{"compound": "gaseous [Hf(NCO)4]2", "method": "PBE0-D3(BJ)", "shortest centre–ligand Hf–N bond length [Å]": 2.003, "largest Hf-N separation between central Hf and a ligand N [Å]": 2.289, "IAO partial charge of the central Hf atom [e]": 1.55, "Q_Bader of the central Hf [e]": 2.66, "distance between the two central atoms [Å]": 3.641}
{"compound": "β-Ga2O3", "space_group": "C2/m", "system": "C on O's site next to interstitial H, charge -1, on the O site with 3 Ga at 1.84 to 1.94 Å, atom: Ga with 1 C at 1.94 Å and 5 O at 1.97 to 2.19 Å, 1.9 Å from the defect", "method": "PBEsol ΔSCF on r²SCAN geometries", "remark": "such values missed their lab check, which had only other elements", "gallium 2p core-electron binding energy minus its value at the same site in the defect-free lattice [eV]": -0.96, "ΔEB(Ga 2p) relative to the perfect-crystal Ga site average [eV]": -1.02}
{"compound": "rutile TiO2 with 2 La for Ti and 1 Mo for Ti in 8 formula units", "system": "lowest arrangement found, stress-free, space group P1, the ideal rutile cell's axes a ≤ b, single domain at 0 K and fixed strain", "method": "LDA", "remark": "the same calculation in r2SCAN+rVV10 missed its lab check; the rutile cell is partly reconstructed; the cell is polar, so this may be a frozen ferroelectric's response; undoped rutile TiO2 comes out much too soft", "average static permittivity ⟨εs⟩": 30.3, "εs along a": 33.3, "static relative permittivity along the b axis": 35.0, "static permittivity εc": 22.7}
{"compound": "amorphous HfO2 surface with 6.7 OH groups per nm²", "system": "band of the O-H stretch of hydrogen-bonded OH bonded to two Hf (the higher in wavenumber of 2 such; one mode per cell), 1.2 nm² surface cell", "method": "rev-vdW-DF2", "remark": "one small patch, and a learned potential made the glass", "d_avg of the bonds involved in the stretching mode [Å]": 0.993}
{"compound": "Si-N bond breaking by acid hydrolysis (H3O⁺, aqueous) in the Si(NH2)3-N(CH3)SiH3 cluster model of SiCN", "system": "with 3 extra explicit water molecules and 1 M etchant, via an associative route", "method": "r²SCAN-D4/SMD//B3LYP-D4", "remark": "this method missed its lab check; in ωB97M-V/SMD it lies below a neighboring minimum, so is no barrier from that side", "ΔG(TS5) vs. separated reactants (H transfer, 25 °C) [kJ/mol]": -75.5}
{"compound": "Si", "space_group": "Fd-3m", "system": "in tension along [210], other stresses relaxed", "method": "HSE06 on r²SCAN geometries", "remark": "on a coarse k-mesh that may miss the band edges", "band-gap energy at the highest point of the r2SCAN stress–strain curve [eV]": 0.00}
{"compound": "Cl diffusion along the coincidence interface of Cu(111) with N-terminated TiN(111)", "system": "matched at 4:3 surface cells, rotated by 30°, TiN strained by -2.4% and -2.4%", "method": "GGA-PBEsol", "remark": "the same calculation in r2SCAN missed its lab check; an idealized interface", "Q = E_f + Em along [-101] (E_f = 0 if no defect must form) [eV]": 0.69, "Q = E_f + Em along [1-21] (E_f = 0 if no defect must form) [eV]": 0.69, "activation energy in the easiest direction minus the bulk value [eV]": -0.90, "minimum Qgb plus segregation energy, relative to lattice diffusion [eV]": -1.21}
{"compound": "HCHO* → CH2* + O* on Cu(111)", "method": "RPBE//rev-vdW-DF2", "remark": "the reactant is unbound in this method, so this means little", "energy barrier for the surface reaction from the adsorbed initial state [eV]": 1.37}
{"compound": "reaction Rh(CH3C(O)CHC(CH2)O)(acac)2* → Rh(acac)2* + CH3C(O)CHC(CH2)O* on Rh(111) precovered with 15.9 Si per nm²", "system": "1.57 nm² cell, acac: acetylacetonate", "method": "RPBE//rev-vdW-DF2", "remark": "this method puts whole depositions too far uphill", "reaction energy with each species adsorbed separately [eV]": -2.04}
{"compound": "amorphous In-Ga-Zn oxide (In:Ga:Zn = 3:1:2)", "system": "O atom (bonded to 3 In and 1 Ga; 3.97 Å from the defect) at an O vacancy (charge 0; the missing O was bonded to 3 In and 1 Zn; nearest metals Zn at 1.6 Å, In at 1.9 Å, In at 2.5 Å, In at 2.9 Å and In at 3.1 Å)", "method": "r²SCAN", "remark": "not checked against measurements; a learned potential made the glass; it may ionize in a larger cell; with the core hole its sign may differ", "initial-state O 1s core-level binding energy shift relative to the O average in the defect-free film [eV]": 0.53, "initial-state contribution to the O 1s binding energy shift, referenced to the same atom with no defect present [eV]": 0.02}
{"compound": "amorphous SiO2 with 4.1 OH per nm²", "system": "Si atom (in a molecule with no bond to the surface; bonded to N and 3 C) of intact adsorbed SiMe3(NMe2), coverage 0.69 per nm²", "method": "r²SCAN+rVV10", "remark": "one small patch, and a learned potential made the glass; the surface is metastable, as it has a lower form", "Si–N bond length [Å]": 1.80, "min. Si-C bond distance [Å]": 1.86, "maximum Si–C bond length [Å]": 1.87, "height z (z = 0 at the top heavy atom of the adsorbate-free surface) [Å]": 0.6}
{"compound": "zincblende gallium monoarsenide", "system": "P_Ga defect", "method": "HSE", "max. stable charge state q [e]": 2, "lowest stable charge state q [e]": 0.00}
{"compound": "trigonal Pd2Al3", "space_group": "P-3m1, #164", "system": "V_Pd defect", "method": "r²SCAN", "remark": "not checked against measurements", "migration volume in the basal plane [Å3]": 3.4, "Vineyard prefactor of the jump rate, basal-plane hop [THz]": 16, "magnitude of the imaginary frequency at the saddle point for basal-plane migration [THz]": 2.3}
{"compound": "Zn in place of one Si atom 0.4 Å below the Sc-terminated ScSi(010) surface", "system": "axes c < a < b", "method": "r²SCAN+rVV10 on rescaled rev-vdW-DF2 geometries", "remark": "the same calculation in rev-vdW-DF2 missed its lab check on pure metals; reference state: run without spin, though it may be magnetic", "solute segregation energy (zero at the corresponding site 5.4 Å deep, negative where this site is more stable) [eV]": -0.30}
{"compound": "the gas-phase dissociative electron attachment e⁻ + PMe2(NHtBu) → PMe2⁻ + NHtBu", "method": "r²SCAN-D4//ωB97X-D3(BJ)", "remark": "not checked against measurements", "thermodynamic threshold (T = 0 K) [eV]": 2.47}
{"compound": "gaseous SnHMe2⁺", "system": "singlet, cation of: hydridodimethyltin", "method": "ωB97X-D3(BJ)", "center–ligand internuclear distance R(Sn–H) [Å]": 1.691, "center–ligand internuclear distance R(Sn–C) [Å]": 2.095, "angle between two Sn–C bonds [°]": 124, "C-Sn-H bond angle [°]": 118}